Within r2SCAN-D4//ωB97X-D3(BJ), the gas-phase dissociative ionization e⁻ + Al(NMe2) → Al + NMe2⁺ + 2 e⁻ (remark: not checked against measurements; a ground state's spin is unsure; the ion is taken intact, though it has a lower isomer) is found to have a thermodynamic threshold (T = 0 K) of 12.14 eV.

the gas-phase dissociative electron attachment e⁻ + InMe2(OSiH3) → InMe(OSiH3)⁻ + CH3 was studied in r2SCAN-D4//ωB97X-D3(BJ) (remark: not checked against measurements), where its thermodynamic threshold (T = 0 K) equals 0.41 eV.

Within CCSD(T)//ωB97X-D3(BJ), the ion-pair process e⁻ + CoCl(CO)2 → [CoCl(CO)]⁻ + [CO]⁺ + e⁻ (gas phase) (remark: not checked against measurements) is found to have a thermodynamic threshold (T = 0 K) of 12.97 eV.

Within r2SCAN-D4//ωB97X-D3(BJ), dissociative electron attachment to gas-phase TiF(NH2) forming NH2⁻ and TiF (remark: not checked against measurements) is found to have a thermodynamic threshold (T = 0 K) of 3.41 eV.

the gas-phase ion-pair formation e⁻ + PH2(SMe) → PH(SMe)⁺ + H⁻ + e⁻ was studied in r2SCAN-D4//ωB97X-D3(BJ) (remark: not checked against measurements), where its thermodynamic threshold (T = 0 K) equals 10.04 eV.

Within CCSD(T)//ωB97X-D3(BJ), the reaction CF2CFCF2(g) + e⁻ → CF2CFCF⁻(g) + F(g) (parent molecule: pentafluoroallyl radical) (remark: not checked against measurements) is found to have a thermodynamic threshold (T = 0 K) of 2.74 eV.

Within PBE0-D3(BJ)//ωB97X-D3(BJ), the gas-phase ion-pair formation e⁻ + SiEt(OMe)3 → SiEt(OMe)2⁺ + OCH3⁻ + e⁻ (remark: not checked against measurements) is found to have a thermodynamic threshold (T = 0 K) of 9.48 eV.

Within CCSD(T)//ωB97X-D3(BJ), the reaction SnH3(NH2)(g) + e⁻ → SnH2(NH2)⁺(g) + H⁻(g) + e⁻ (remark: not checked against measurements) is found to have a thermodynamic threshold (T = 0 K) of 9.30 eV.

the gas-phase ion-pair formation e⁻ + SiMe3(OiPr) → SiMe3⁺ + OiPr⁻ + e⁻ was studied in PBE0-D3(BJ)//ωB97X-D3(BJ) (remark: not checked against measurements), where its thermodynamic threshold (T = 0 K) equals 9.43 eV.

the gas-phase dissociative ionization e⁻ + GeHMe2Cl → GeMe2Cl⁺ + H + 2 e⁻ was studied in CCSD(T)//ωB97X-D3(BJ) (remark: not checked against measurements), where its thermodynamic threshold (T = 0 K) equals 10.53 eV.

Within PBE0-D3(BJ)//ωB97X-D3(BJ), the gas-phase dissociative electron attachment e⁻ + TaF5(SMe2) → TaF4(SMe2) + F⁻ (remark: not checked against measurements) is found to have a thermodynamic threshold (T = 0 K) of 2.86 eV.

Within PBE0-D3(BJ)//ωB97X-D3(BJ), the gas-phase dissociative electron attachment e⁻ + RhCp(CO)(py) → RhCp(CO)⁻ + pyridine (py: pyridine) (remark: not checked against measurements) is found to have a thermodynamic threshold (T = 0 K) of 0.01 eV.

Within CCSD(T)//ωB97X-D3(BJ), the gas-phase ion-pair formation e⁻ + ZnEtBr → ZnBr⁻ + C2H5⁺ + e⁻ (remark: not checked against measurements) is found to have a thermodynamic threshold (T = 0 K) of 8.88 eV.

Within r2SCAN-D4//ωB97X-D3(BJ), the gas-phase dissociative ionization e⁻ + Si(vinyl) → Si + C2H3⁺ + 2 e⁻ (remark: not checked against measurements) is found to have a thermodynamic threshold (T = 0 K) of 12.12 eV.

the process IrF2Cl2(g) + e⁻ → IrF2Cl(g) + Cl⁺(g) + 2e⁻ was studied in CCSD(T)//ωB97X-D3(BJ) (remark: not checked against measurements), where its thermodynamic threshold (T = 0 K) equals 15.36 eV.

Within B2GP-PLYP-D3(BJ)//ωB97X-D3(BJ), the gas-phase dissociative ionization e⁻ + TaMe3 → TaMe2⁺ + CH3 + 2 e⁻ (remark: not checked against measurements; a ground state's spin is unsure) is found to have a thermodynamic threshold (T = 0 K) of 9.64 eV.